DFT results

According to r²SCAN, La3WO6(BO3) (P63) (at 300 K) has a κL along a of 1.1 W/(m K), a κL,b of 1.1 W/(m K) and a phonon thermal conductivity parallel to c of 1.5 W/(m K).